Computed values

compound; system; method; remark; bond length C-H [Å]; bond length C-C [Å]; height above the adsorbate-free surface's top heavy atom [Å]
α-cristobalite SiO2(101) with 4.9 single silanols per nm²; "C atom (in C2H5Cl3Ta; bonded to 3 H and C) of the adsorbed product of the step O-TaCl4* + BEt3 → O-TaEtCl3* + BEt2Cl (earlier: TaCl5 binds at O-H and loses Cl as HCl), coverage 0.61 per nm²"; r²SCAN+rVV10; the product may have lower forms; 1.09; 1.53; 2.1